DFT results

At the DFT-HSE06 level, chlorine replacing sulfur in CsYbS₂ (space group P6₃/mmc, #194) (1 in 16) shows a near-Fermi-level density of states (DOS, window half-width ≈ 0.4 eV) of 0.578 states/eV per atom.